[HISS] diamond cubic Si [Fd-3m], interstitial Ti, net spin 2 μB at charge +2 and 3 μB at charge +1 (remark: this level is far from its measurements; from an extrapolated curve; such barriers missed their lab check, and real ones can be far lower): classical hole capture barrier at charge +1 from the configuration coordinate diagram = 0.29 eV